Calculated properties

[r2SCAN] Cu3AlNi2 (space group P3m1), in the Ru3AlNi2 lattice: lowest zone-centre optic mode frequency (negative when imaginary) = 66.16 1/cm
[PBEsol] NiAs-type AlAs (space group P63/mmc), +2% uniaxial strain along [0001], other dimensions held: lowest zone-centre optic mode frequency (negative when imaginary) = 144.0 1/cm
[HSE06] YAgP (space group P-6m2): lowest zone-centre optic mode frequency (negative when imaginary) = 70.65 1/cm
[PET-MAD-S 1.6 (machine-learned potential)] Fe6AlGaSi4 (space group I4/mmm), ε_[001] = +3%, uniaxial: lowest zone-centre optic mode frequency (negative when imaginary) = 160.2 1/cm